{"compound": "alpha-GaN", "system": "(Ca_Ga + Mg_Ga) complex, charge 0, spin 1, about C1 symmetry, nucleus: Ga with 4 N at 1.93 to 1.95 Å, 5.38 Å from the atom with the most spin", "method": "DD-PBE0 on HSE06 geometries", "quadrupole coupling eQVzz/h of ⁶⁹Ga [MHz]": 19.9, "net spin on the atom (in its Voronoi cell) [electrons]": -0.007}